Computed values

## (101̄0)-oriented thallium nitrite surface (space group P3₁21, #152), 11.1 Å film
GGA-PBEsol results
CBM depth below vacuum: 3.82 eV

## Ge2 Pt1 Se2 Te2, freestanding sheet
GGA-PBEsol results
CBM depth below vacuum: 4.64 eV

## (112̄0)-oriented As1 Ca1 La1 Se1 surface (space group R3m, #160), 10.7 Å film
r²SCAN results
CBM depth below vacuum: 2.94 eV

## cotunnite-type MnF2 (space group Pnma), (001) surface, 10.3 Å film
r²SCAN results
remark: not the ground state
CBM depth below vacuum: 3.44 eV